DFT results

At the PBEsol level, As incorporated on the S sublattice (site 5 of 8) in ordered Hg0.25Zn0.75S (Pm) (1 in 16) (remark: doubtful) shows a net spin magnetization integrated over the cell of 0.333 Bohr magnetons and a max. atomic spin moment ms of 0.079 Bohr magnetons.

At the HSE06 level, Ni incorporated on the Fe sublattice in Fe3Te8 (R-3) (1 in 9) shows a net spin magnetization integrated over the cell of 11.81 Bohr magnetons and a max. atomic spin moment ms of 2.163 Bohr magnetons.

At the r²SCAN+rVV10 level, a neutral I vacancy (site 1 of 2) in Y7CoI12 (R-3) (40-atom cell) shows a net spin magnetization integrated over the cell of 1 Bohr magnetons and a max. atomic spin moment ms of 0.305 Bohr magnetons.

According to PBEsol, Cl substituting for C (site 3 of 8) in 24R-SiC (R3m) (3.12% Cl) (remark: doubtful) has a net spin magnetization integrated over the cell of 0.386 Bohr magnetons and a max. atomic spin moment ms of 0.018 Bohr magnetons.

At the r²SCAN+rVV10 level, Cr incorporated on the Al sublattice in D0c Pt3Al (1 in 8) (remark: doubtful) shows a net spin magnetization integrated over the cell of 2.786 Bohr magnetons.

At the PBEsol level, a neutral vacancy on the O sublattice (next to 1 Ga) in Sr4RuGaO8 (Cmmm) (28-atom cell) (remark: not the ground state) shows a net spin magnetization integrated over the cell of 4 Bohr magnetons and a max. atomic spin moment ms of 1.132 Bohr magnetons.

At the LDA level, a neutral vacancy on the S sublattice (next to 1 Ni) in a sheet of NiTa2S6 (27-atom cell) (remark: doubtful) shows a net spin magnetization integrated over the cell of 0.490 Bohr magnetons.

According to PBEsol, Zn substituting for Ga (site 3 of 4) in Ga4B3As7 (Cm) (1 in 12) (remark: doubtful) has a net spin magnetization integrated over the cell of 0.239 Bohr magnetons and a max. atomic spin moment ms of 0.023 Bohr magnetons.

According to r²SCAN+D3(BJ), Ta substituting for Cu (site 2 of 2) in Cu2ZnGeTe4 (I-4) (1 in 8) (remark: doubtful: the cell isn't fully relaxed) has a net spin magnetization integrated over the cell of 0.731 Bohr magnetons and a max. atomic spin moment ms of 0.583 Bohr magnetons.

According to r2SCAN, Co incorporated on the Zn sublattice in zinc blende ZnS (F-43m) (12.5% Co) has a net spin magnetization integrated over the cell of 3 Bohr magnetons and a max. atomic spin moment ms of 2.434 Bohr magnetons.

At the EV93 level, In substituting for Ni (6-fold site) in La2Ni2O5 (C2/c) (1 in 8) shows a net spin magnetization integrated over the cell of 5.008 Bohr magnetons and a max. atomic spin moment ms of 1.407 Bohr magnetons.

According to vdW-DF-cx, Se substituting for Li in ilmenite-type LiNbO3 (R-3) (1 in 8) has a net spin magnetization integrated over the cell of 1 Bohr magnetons and a max. atomic spin moment ms of 0.456 Bohr magnetons.

According to PBEsol, F incorporated on the O sublattice (site 1 of 3) in Sr2GeO4 (Ama2) (1 in 24) has a net spin magnetization integrated over the cell of 1 Bohr magnetons and a max. atomic spin moment ms of 0.123 Bohr magnetons.

According to PBEsol+D3(BJ), a neutral vacancy on the Cs sublattice (7-fold site) in Cs2LiPO4 (Cmc21) (32-atom cell) has a net spin magnetization integrated over the cell of 1 Bohr magnetons and a max. atomic spin moment ms of 0.103 Bohr magnetons.

At the PBEsol level, Eu incorporated on the Ga sublattice in B1 GaN (1 in 27) shows a net spin magnetization integrated over the cell of 6 Bohr magnetons and a max. atomic spin moment ms of 6.044 Bohr magnetons.

At the PBEsol level, W incorporated on the Hg sublattice in zinc blende HgSe (1 in 16) (remark: doubtful: the moment doesn't fit the electron count, so bands are partly filled on this k-mesh) shows a net spin magnetization integrated over the cell of 0.963 Bohr magnetons and a max. atomic spin moment ms of 0.492 Bohr magnetons.